Simulation summary

[PBEsol] Sn adatom at a close-packed V(110) step (remark: the same calculation in r2SCAN+rVV10 missed its lab check on barriers): hopping barrier on the upper terrace = 0.080 eV, hopping barrier along the step's foot = 0.260 eV, barrier for descending the step by a hop, from its upper edge = 1.004 eV, Ehrlich-Schwoebel barrier by a hop (descent saddle less terrace saddle) = 0.884 eV, barrier for descending the step by exchange, from its upper edge = 0.241 eV, Ehrlich-Schwoebel barrier by exchange (descent saddle less terrace saddle) = 0.121 eV
[RPBE] single platinum adatom at the B-type step edge, with its triangular microfacet, on rhodium (111) (remark: the same calculation in r2SCAN+rVV10 missed its lab check on barriers): hopping barrier on the upper terrace = 0.196 eV, hopping barrier along the step's foot = 0.708 eV, barrier for descending the step by a hop, from its upper edge = 0.449 eV, Ehrlich-Schwoebel barrier by a hop (descent saddle less terrace saddle) = 0.230 eV, barrier for descending the step by exchange, from its upper edge = 0.474 eV, Ehrlich-Schwoebel barrier by exchange (descent saddle less terrace saddle) = 0.256 eV
[RPBE] isolated Hf adatom at the A step of stepped Cu(111) (square microfacet) (remark: the same calculation in r2SCAN+rVV10 missed its lab check on barriers; the adatom is metastable, as it's lower once it enters or rearranges the surface): hopping barrier on the upper terrace = 0.059 eV, hopping barrier along the step's foot = 0.259 eV, barrier for descending the step by a hop, from its upper edge = 0.980 eV, Ehrlich-Schwoebel barrier by a hop (descent saddle less terrace saddle) = 1.013 eV, barrier for descending the step by exchange, from its upper edge = 0.000 eV, Ehrlich-Schwoebel barrier by exchange (descent saddle less terrace saddle) = 0.034 eV
[RPBE] a single Sb adatom at a close-packed step of Ta(110) (remark: the same calculation in r2SCAN+rVV10 missed its lab check on barriers): hopping barrier on the upper terrace = 0.369 eV, hopping barrier along the step's foot = 0.568 eV, barrier for descending the step by a hop, from its upper edge = 0.857 eV, Ehrlich-Schwoebel barrier by a hop (descent saddle less terrace saddle) = 0.518 eV, barrier for descending the step by exchange, from its upper edge = 0.882 eV, Ehrlich-Schwoebel barrier by exchange (descent saddle less terrace saddle) = 0.544 eV
[RPBE] single tungsten adatom at the B-type step edge, with its triangular microfacet, on zirconium (0001) (remark: the same calculation in r2SCAN+rVV10 missed its lab check on barriers; the adatom is metastable, as it's lower once it enters or rearranges the surface; it may sink or react before it hops; the program warned about an electronic state; the slab's magnetism may be an artefact): hopping barrier on the upper terrace = 0.221 eV, hopping barrier along the step's foot = 0.194 eV, barrier for descending the step by a hop, from its upper edge = 2.151 eV, Ehrlich-Schwoebel barrier by a hop (descent saddle less terrace saddle) = 0.561 eV, barrier for descending the step by exchange, from its upper edge = 0.098 eV, Ehrlich-Schwoebel barrier by exchange (descent saddle less terrace saddle) = -1.492 eV
[RPBE] single platinum adatom at the B-type step edge, with its triangular microfacet, on aluminum (111) (remark: the same calculation in r2SCAN+rVV10 missed its lab check on barriers; the adatom is metastable, as it's lower once it enters or rearranges the surface): hopping barrier on the upper terrace = 0.115 eV, hopping barrier along the step's foot = 0.517 eV, barrier for descending the step by a hop, from its upper edge = 0.589 eV, Ehrlich-Schwoebel barrier by a hop (descent saddle less terrace saddle) = 0.422 eV, barrier for descending the step by exchange, from its upper edge = 0.078 eV, Ehrlich-Schwoebel barrier by exchange (descent saddle less terrace saddle) = -0.089 eV
[r2SCAN+rVV10] single bismuth adatom at the B-type step edge, with its triangular microfacet, on zinc (0001) (remark: this method missed its lab check on barriers; the adatom is metastable, as it's lower once it enters or rearranges the surface): hopping barrier on the upper terrace = 0.059 eV, hopping barrier along the step's foot = 0.322 eV, barrier for descending the step by a hop, from its upper edge = 0.712 eV, Ehrlich-Schwoebel barrier by a hop (descent saddle less terrace saddle) = -0.111 eV
[RPBE] isolated Mn adatom at the A step of stepped Ni(111) (square microfacet) (remark: the same calculation in r2SCAN+rVV10 missed its lab check on barriers): hopping barrier on the upper terrace = 0.053 eV, hopping barrier along the step's foot = 0.249 eV, barrier for descending the step by a hop, from its upper edge = 0.505 eV, Ehrlich-Schwoebel barrier by a hop (descent saddle less terrace saddle) = 0.542 eV, barrier for descending the step by exchange, from its upper edge = 0.520 eV, Ehrlich-Schwoebel barrier by exchange (descent saddle less terrace saddle) = 0.557 eV
[RPBE] Mo adatom at a close-packed Ag(100) step (remark: the same calculation in r2SCAN+rVV10 missed its lab check on barriers; the adatom is metastable, as it's lower once it enters or rearranges the surface): hopping barrier on the upper terrace = 0.441 eV, hopping barrier along the step's foot = 0.282 eV, barrier for descending the step by a hop, from its upper edge = 0.612 eV, Ehrlich-Schwoebel barrier by a hop (descent saddle less terrace saddle) = 0.203 eV, barrier for descending the step by exchange, from its upper edge = 0.301 eV, Ehrlich-Schwoebel barrier by exchange (descent saddle less terrace saddle) = -0.108 eV
[r2SCAN+rVV10] single Ir adatom at a B step (with a triangular microfacet) of fcc Co(111) (remark: this method missed its lab check on barriers; the adatom is metastable, as it's lower once it enters or rearranges the surface): hopping barrier on the upper terrace = 0.049 eV, hopping barrier along the step's foot = 0.397 eV, barrier for descending the step by a hop, from its upper edge = 1.241 eV, Ehrlich-Schwoebel barrier by a hop (descent saddle less terrace saddle) = 1.099 eV, barrier for descending the step by exchange, from its upper edge = 0.025 eV, Ehrlich-Schwoebel barrier by exchange (descent saddle less terrace saddle) = -0.116 eV